[r²SCAN] InGaZnO4 (amorphous, quench rate = 3 K/ps), 13 non-hydroxyl O atoms (those within 4 Å of the defect) at interstitial H (charge -1; as a hydroxyl; nearest metals Ga at 2.6 Å, Ga at 2.6 Å, Zn at 3.1 Å, Zn at 3.1 Å and Zn at 3.2 Å) (remark: not checked against measurements; a learned potential made the glass; metals trap two of the electrons, and in HSE06 such forms are almost never as stable as charge +1; includes a lasting rearrangement of the glass; without the cell's charged background, about 0.2 eV higher per unit of positive charge): mean initial-state O 1s binding-energy shift (relative to the same atoms without the defect) = -0.01 eV